PBEsol predicts that NiGaSn [F-43m, cubic] has a cell volume per atom of 17.1 Å3/atom.
r²SCAN gives ordered Ta0.25Nb0.75Mo [Pmmm, orthorhombic] ([010] axis strained uniaxially by +1.6%) a cell volume per atom of 16.7 Å3/atom.
HSE12 predicts that PdAgZnIn [F-43m, cubic] has a cell volume per atom of 16.8 Å3/atom.
MACE-MPA-0 (machine-learned potential) gives Cs2BaMnBr6 [P-3m1, trigonal] a cell volume per atom of 43.4 Å3/atom.
N12 predicts that Hf2N2S [P-3m1, trigonal] ([0001] axis strained uniaxially by +2.25%) has a cell volume per atom of 13.8 Å3/atom.
BEEF-vdW predicts that BaMgZrSe4 [P4/nbm] (+2.4% biaxial strain in the (001) plane) has a cell volume per atom of 34.9 Å3/atom.
r²SCAN gives CaCu2 [Imma, orthorhombic] a cell volume per atom of 18.2 Å3/atom.
PBEsol predicts that YRuPO [P4/nmm, tetragonal] has a cell volume per atom of 15.2 Å3/atom.